Simulation summary

r2SCAN meta-GGA run on orthorhombic Mg3ZrRh2 in Amm2, #38 finished: E_f = -0.47 eV/atom
r2SCAN meta-GGA run on monoclinic Ag2PdF4 in P21/c, #14 finished: C44 = 17.9 GPa, C55 = 14.0 GPa, C66 = 16.0 GPa, C15 = 5.1 GPa, C25 = 0.5 GPa, C35 = 11.7 GPa
r2SCAN meta-GGA run on Zr3Cu4Si4 in Immm finished: interband contribution to ε2 at 0.5 eV = 41, interband contribution to ε2 at 0.75 eV = 22, interband contribution to ε2 at 1 eV = 21, interband contribution to ε2 at 1.25 eV = 19, interband contribution to ε2 at 1.5 eV = 17, interband contribution to ε2 at 2 eV = 20
r2SCAN meta-GGA run on hexagonal Ca2Ag6Ga3 in P-62m, #189 finished: optical absorption per unit volume of a small spherical particle in water between 400 and 700 nm = 23 μm²/μm³, optical absorption per unit volume of a small spherical particle in water between 700 and 1350 nm = 4.6 μm²/μm³
r2SCAN meta-GGA run on Yb2Pd2In in P4/mbm finished: E_f = -0.83 eV/atom
r2SCAN+rVV10 run on trigonal ordered In0.5Ga0.5Te0.5Se0.5 in P3m1, #156 finished: calculated spin-orbit-corrected direct band-gap energy = 0.33 eV
r2SCAN meta-GGA run on monoclinic Zn2In2Sn in P2/m, #10 finished: mean Bader charge on zinc atoms = -0.10 e, mean Bader charge on indium atoms = 0.19 e, mean Bader charge on tin atoms = -0.18 e
r2SCAN meta-GGA run on tetragonal ScMgPt5Si2 in P4/mmm, #123 finished: ⟨V_Bader⟩(Sc) = 11.1 Å^3, ⟨V_Bader⟩(Mg) = 5.2 Å^3, ⟨V_Bader⟩(Pt) = 20.7 Å^3, ⟨V_Bader⟩(Si) = 11.1 Å^3